* α-cristobalite SiO2(101) with 4.9 single silanols per nm², etch step (*O)2ZrF2 + H2O(g) → (*O)ZrF2(OH)···*OH (H2O adding across the Zr-O back bond; once the site has reacted with 1 HF; Zr in place of the reacting Si atom; the site also has a dative bond to *OH), 1.63 nm² cell: HSE06-D3(BJ)//r2SCAN+rVV10 (remark: not checked against measurements) reactant adsorption energy (negative if bound) -0.87 eV, product energy relative to the separated reactants -0.14 eV, reaction energy at the most favourable site found (product relative to separated reactants) -0.15 eV
* Cl/Si(001)-(2×1) with rebonded SB-type steps, reaction GeH4(g) + Cl* → GeH3* + HCl(g) (exchange with a surface group; the two bonds swap partners) at a surface Si atom that is rebonded to a step, 4.73 nm² slab cell: HSE06-D3(BJ)//r2SCAN+rVV10 (remark: not checked against measurements) adsorption energy before reaction (negative if bound) -0.31 eV, reaction energy ΔE, separated reactants → separated products 0.33 eV, pre-desorption reaction energy, from separated reactants to adsorbed products 0.27 eV, desorption energy of the gas-phase product 0.06 eV
* hydrogen-terminated Si(001)-2×1 surface, reaction SiH3(g) + H* → SiH4(g) (abstraction by a radical) at a surface Ge atom next to Ge, 2.36 nm² slab cell: HSE06-D3(BJ)//r2SCAN+rVV10 with a ωB97M-V cluster correction (remark: not checked against measurements) adsorption energy before reaction (negative if bound) -0.30 eV, reaction energy ΔE, separated reactants → separated products -0.92 eV, pre-desorption reaction energy, from separated reactants to adsorbed products -1.21 eV, desorption energy of the gas-phase product 0.29 eV
* clean Ge(001)-2×1, reaction H2O(g) → OH* + H* (dissociative adsorption) at neighbouring atoms of two dimers in one row (bare Ge and bare Ge), 2.56 nm² cell: RPBE//r2SCAN+rVV10 (remark: not checked against measurements) adsorption energy before reaction (negative if bound) -0.19 eV, reaction energy from separated reactants to product -0.43 eV
* unpassivated clean AlN(11-20) surface, reaction H2O(g) → OH* + H* (dissociative adsorption; OH goes to the Al atom and H to the N atom) at two bonded surface atoms (bare Al and bare N), 1.07 nm² slab cell: ωB97M-V//r2SCAN+rVV10 (remark: not checked against measurements) adsorption energy before reaction (negative if bound) -1.87 eV, reaction energy relative to the separated reactants, product at the best site found -2.19 eV